crystal & system & functional & strain-induced change in total energy [meV per atom] & ⟨σ$_{∥}$⟩ (tension positive) [GPa] \\
\hline
rock-salt KF & under biaxial strain of +3% in the (001) plane & PET-OMat-S (machine-learned potential) & 6.645 & 1.631 \\